Computed values

In3Ag (P-6m2, #187), (11-20) face, 6.5 Å slab
functional: r²SCAN
remark: doubtful: the cells may differ in a second way, such as a distortion that only some of them made, so their differences needn't come from the stated change
vacuum work function: 4.08 eV